DFT results

At the r2SCAN level, Re₂Nb₃TiB₄ [Amm2, orthorhombic] shows a shear modulus of 209 GPa and a Young's modulus of 506 GPa.